DFT results

Calculations on a Zn atom (bonded to 5 O at 1.98 to 2.34 Å) in amorphous InGaZnO4 (cooled at 270 K/ps) (defect-free, quenched sample 5) with r2SCAN with semicore states (remark: such values missed their lab check; a learned potential made the glass) yield a C_Q (e²qQ/h) of ⁶⁷Zn of -24.0 MHz.